DFT results

1. BaLu$_2$O$_4$ [Pnma], O vacancy, 4c site (0.07, 0.25, 0.57): HSE06 (remark: further charges may be stable) transition level above valence band (+2/+1) 2.95 eV, transition level below conduction band (+2/+1) 1.77 eV, transition level above valence band (+1/0) 4.01 eV, transition level below conduction band (+1/0) 0.71 eV
2. Cd2GeSiP4 [I-4], (110) surface, ending in P over CdGe, from the bulk band edges: HSE06 ionization potential 5.69 eV
3. KLiO$_7$P$_2$Zn [Pmc2$_1$], (1 1 0) surface plane, outermost layer a half layer of K, subsurface 2 O, from the bulk band edges: r²SCAN ionization potential 6.70 eV
4. rock-salt sodium chloride [Fm$\bar{3}$m], (2 1 0) surface plane, outermost layer a half layer of NaCl, subsurface NaCl, from the bulk band edges: HSE06 ionization potential 7.63 eV [observed: NaCl (Fm-3m): ionisation energy 8.54 eV (photoelectric threshold)]
5. ReO3-type tungsten trioxide: r²SCAN energy above hull 45 meV/atom, cohesive energy 6.39 eV/atom, density 7.04 g/cm³, formation energy with spin-orbit coupling -2.253 eV/atom [observed: formation enthalpy -843 kJ/mol (ReO3 type); WO3 (P21/c): cohesive energy 2439.8 kJ/mol (standard enthalpy of atomisation at 298 K), density 7.16 g/cm³ (specific gravity)]
6. Au$_2$Ge$_2$Nd [I4/mmm], (1 0 1) surface plane, outermost layer a half layer of Nd, subsurface Au: r²SCAN tensile surface stress averaged over directions 1.0 N/m
7. C6H8CoO4 [C2/c], neutral O vacancy, site 8f at 0.1 0.07 0.97, O-rich: r2SCAN+rVV10 defect formation energy 4.87 eV
8. Co$_{13}$Ir$_2$ [P$\bar{1}$], (2 1 2) surface plane, outermost layer Co$_{13}$Ir$_2$, subsurface Co$_{13}$Ir$_2$: r²SCAN moment within spheres of topmost atoms (Co) 2.05 μB, moment within spheres of topmost atoms (Ir) 0.77 μB
9. Rh2MoO6 [P42/mnm], (110) surface, ending in 3 O over Rh4Mo2O6: r²SCAN surface energy 1.15 J/m²
10. ScInO3 [R-3], interstitial Sc: r2SCAN with HSE06 band edges (remark: further charges may be stable) transition level above valence band (+3/+2) 3.86 eV, transition level below conduction band (+3/+2) 1.01 eV, transition level above valence band (+2/+1) 4.63 eV, transition level below conduction band (+2/+1) 0.25 eV
11. Bi2O2Te0.75Se0.25 [I4/mmm], random alloy: r²SCAN volume 20.1 Å³ per atom
12. BaClO$_2$Sb [Cmcm], H interstitial defect, optimal growth conditions for forming the defect: r2SCAN with HSE06 band edges formation energy with Fermi level at valence band top (charge +1) -0.32 eV, formation energy with Fermi level at valence band top (charge 0) 2.77 eV, formation energy with Fermi level at valence band top (charge -1) 4.61 eV